DFT results

Q: What does DFT-PBEsol give for BCuHg₂S₃Se [P1]?
A: The energy of mixing from CuHg2BS4 and CuHg2BSe4 in the I-4 structure is 0.376 meV/atom.